First-principles data

## amorphous oxide with a metal composition of In:Ga:Zn = 2:1:3, O atom (bonded to 1 In and 3 Zn; to 1 In and 2 Zn without the defect; 3.00 Å from the defect) at an O vacancy holding two H (charge 0; as two H on metals; the missing O was bonded to 1 Ga and 3 Zn; nearest metals Zn at 1.9 Å, Zn at 2.0 Å, Zn at 2.5 Å, Ga at 3.2 Å and Zn at 3.3 Å)
HSE06 on r2SCAN geometries results
remark: such values missed their lab check; a learned potential made the glass
C_Q(¹⁷O): 4.17 MHz

## beta-Ga2O3 in C2/m, Al on Ga's site next to Be on Ga's site, charge -1, on the Ga site with 6 O at 1.94 to 2.07 Å and the Ga site with 4 O at 1.84 to 1.87 Å, atom: Al with 6 O at 1.87 to 1.99 Å, part of the defect
HSE06 ΔSCF on r2SCAN geometries results
remark: such values missed their lab check, which had only other elements
Al 2p core-level binding energy shift relative to substitutional Al on the Ga site in charge state 0: -0.41 eV